Simulation summary

ωB97M-V/SMD//B3LYP-D4 with no outer waters run on aqueous [TiOCl3(OH)]²⁻, distorted square pyramidal, singlet finished: smallest Ti–Cl Wiberg bond index (WBI) = 0.51, largest Ti–Cl Wiberg bond order = 0.58, Wiberg bond order between Ti and the oxo ligand = 1.84, Ti-OH bond order (Wiberg) = 0.71
ωB97M-V/SMD//B3LYP-D4 with no outer waters run on [TiOCl2(H2O)3]⁰(aq), distorted octahedral singlet complex (remark: a structure keeps a stray imaginary mode) finished: smallest Ti–Cl Wiberg bond index (WBI) = 0.70, largest Ti–Cl Wiberg bond order = 0.72, Wiberg bond order between Ti and the oxo ligand = 2.00, lowest Ti–H2O bond order (Wiberg) = 0.13, greatest Ti–O_w Wiberg index among the water ligands = 0.33